| compound | symmetry | system | theory | calculated band gap [eV] |
|---|---|---|---|---|
| NaLi2BeAlS4 | #4 | spin polarisation off | r2SCANh | 5.07 |